orthorhombic Sn5Si in #44 by r2SCAN → net magnetic moment μ 0.00 μ_B/atom
Au2Al3Si5 in Cmm2 by r2SCAN → net magnetic moment μ 0.00 μ_B/atom
hexagonal Mn2B5 in #194 by r2SCAN → net magnetic moment μ 0.00 μ_B/atom
Ta3AgSi in P4/mbm by r2SCAN → net magnetic moment μ 0.00 μ_B/atom
Y7B in Pmma by r2SCAN (remark: the magnetic order is undecided) → net magnetic moment μ 0.56 μ_B/atom
trigonal Ga2GeTe4 in #164 by r2SCAN+rVV10 → net magnetic moment μ 0.00 μ_B/atom
orthorhombic Mg2Cd4Ge3 in #71 by r2SCAN+rVV10 → net magnetic moment μ 0.00 μ_B/atom
Sc8Ni5Ga3 in Pm-3m by PBEsol → net magnetic moment μ 0.00 μ_B/atom
triclinic Ni2NbO5 in #2 by r2SCAN+U → net magnetic moment μ 0.38 μ_B/atom
trigonal Ni4Al2O7 in #164 by r2SCAN+U+rVV10 → net magnetic moment μ 0.00 μ_B/atom
orthorhombic ZrVSbO7 in #62 by r2SCAN+rVV10 → net magnetic moment μ 0.00 μ_B/atom
anatase TiO2 by r2SCAN+rVV10 → net magnetic moment μ 0.00 μ_B/atom
monoclinic CrVO4 in #9 by r2SCANh → net magnetic moment μ 0.50 μ_B/atom
tetragonal MgCoS2 in #122 by r2SCAN+rVV10 → net magnetic moment μ 0.00 μ_B/atom
Li3MnSiO4(O2) in P21/m by HSE06 → net magnetic moment μ 0.00 μ_B/atom
Pt2TiGe in Pmm2 by r2SCAN (remark: the magnetic order is undecided) → net magnetic moment μ 0.01 μ_B/atom